{"compound": "La6Rh10Pt2Ga3As9", "space_group": "C2", "system": "middle pair", "method": "HSE06", "average DOS within approximately ±0.4 eV of the Fermi level [states/eV per atom]": 0.417}
{"compound": "Sr2MgIr3Sb4", "space_group": "C222, orthorhombic", "method": "r2SCAN", "average DOS within approximately ±0.4 eV of the Fermi level [states/eV per atom]": 0.478}
{"compound": "VMn3Te8", "space_group": "R-3m, rhombohedral", "method": "vdW-DF-C09", "average DOS within approximately ±0.4 eV of the Fermi level [states/eV per atom]": 0.540, "spin polarisation near the Fermi level [%]": 37.22, "largest atomic spin magnetic moment [μB]": 3.221}
{"compound": "V2IrCo2", "space_group": "P4/mbm, tetragonal", "method": "r2SCAN", "average DOS within approximately ±0.4 eV of the Fermi level [states/eV per atom]": 0.883}